Calculated properties

Formula  Space group  Functional  Result
MgNiB$_4$  Cmmm  r2SCAN meta-GGA  B–B nearest-neighbor distance 1.70 angstrom; minimum nickel–boron bond distance d$_{min}$ 2.13 angstrom; minimum magnesium–boron bond distance d$_{min}$ 2.48 angstrom
Mg$_5$Sn$_6$  C2/m  r2SCAN meta-GGA  N(E$_F$) 0.37 per eV per atom